Simulation summary

Crystal & Space group & Case & Method & Remark & Result \\
\hline
NH$_3$ substituting for S in freestanding monolayer 2H-WS$_2$ & - & - & dielectric-dependent range-separated hybrid r2SCAN & such values missed their lab check & (2+/+) CTL above the VBM -0.15 eV; (2+/+) CTL below the CBM 3.08 eV; defect level ε(+2/+1) with respect to the vacuum level -6.58 eV \\
tetragonal ordered Mg$_{0.5}$Zn$_{0.5}$Se & P$\bar{4}$m2 & Al interstitial, ordered alloy & HSE06 hybrid DFT & a lower state may be missing; a charge may not be stable; the host's gap may be too narrow; this method missed its lab check & (+/0) CTL above the VBM 2.64 eV; donor ionization energy (+/0) 0.30 eV; acceptor ionization energy (0/−) 2.79 eV; (0/−) CTL below the CBM 0.15 eV \\
monoclinic ordered In$_{0.125}$Al$_{0.875}$N & Cm & P substitutional on Al, alloy with ordered site occupancy, 2a crystallographic site with 4 adjacent nitrogen atoms, 1.91 Å away on average & r2SCAN with HSE06 band edges & a charge may not be stable; the host's gap may be too narrow & (0/2−) CTL above the VBM 4.32 eV; (0/2−) CTL below the CBM 0.21 eV \\
zinc-blende CdTe & F-43m & Os on Cd's site, net spin 2 μB at charge 0 and 3 μB at charge -1 & DD-r2SCAN & the spin is unsure & acceptor ionization energy (0/−) 1.42 eV; (0/−) CTL below the CBM 0.38 eV \\
ZnSe (zinc(II) selenide) & - & P substitutional on Se, global-minimum configuration found for each charge state & HSE06 hybrid DFT & not checked against measurements & (+/0) CTL above the VBM 0.36 eV; pressure dependence of the (+1/0) level above E$_V$, d(E$_T$ − E$_V$)/dP -126 meV/GPa; pressure coefficient of the depth of the (+1/0) charge transition level below the conduction band edge 199 meV/GPa \\
AlN (aluminium nitride) & - & Ga substitutional on Al adjacent to a vacancy on the Al sublattice, M$_{tot}$ = 2 μ_B at q = -1, M$_{tot}$ = 1 μ_B at q = -2 & r2SCAN meta-GGA & this method missed its lab check & (−/2−) CTL above the VBM 1.89 eV; (−/2−) CTL below the CBM 3.01 eV \\
c-boron monophosphide & - & Au substitutional on B & DD-RSH-CAM & spin-orbit coupling matters here, and is left out; less sure for a partly filled d or f shell; a charge may not be stable & (2+/+) CTL above the VBM 0.09 eV; (2+/+) CTL below the CBM 1.86 eV \\
rutile germanium oxide & - & Mo substitutional on Ge, M$_{tot}$ = 1 μ_B at q = +1, M$_{tot}$ = 2 μ_B at q = 0 & DD-r2SCAN & - & (+/0) CTL above the VBM 2.84 eV; donor ionization energy (+/0) 2.16 eV \\
free-standing BiOCl monolayer with an Au adatom & - & - & r2SCAN+rVV10 & the same atoms are lower as another defect; such values missed their lab check & (+/−) CTL above the VBM 2.72 eV; (+/−) CTL below the CBM 0.48 eV; defect level ε(+1/-1) with respect to the vacuum level -4.99 eV \\
cubic BN (boron nitride) & F$\bar{4}$3m & Cu substitutional on B, net spin moment: 2 μB for charge 0, 1 μB for charge -1, metastable defect configuration for charge 0 & r2SCAN meta-GGA & this method missed its lab check & acceptor ionization energy (0/−) 1.61 eV; (0/−) CTL below the CBM 3.38 eV \\
zinc-blende CdS & F-43m & Re on Cd's site & DD-RSH-CAM & spin-orbit coupling matters here, and is left out; less sure for a partly filled d or f shell & (3+/2+) CTL above the VBM 0.79 eV; (3+/2+) CTL below the CBM 1.89 eV; (2+/+) CTL above the VBM 1.29 eV; (2+/+) CTL below the CBM 1.39 eV; (+/0) CTL above the VBM 1.94 eV; donor ionization energy (+/0) 0.74 eV \\
rutile SnO2 & P42/mnm & Ni on Sn's site, in its lowest form at each charge & r2SCAN meta-GGA & the spin is unsure; not checked against measurements & acceptor ionization energy (0/−) 1.18 eV; pressure dependence of the (0/-1) level above E$_V$, d(E$_T$ − E$_V$)/dP 38 meV/GPa; pressure coefficient of the depth of the (0/-1) charge transition level below the conduction band edge 16 meV/GPa \\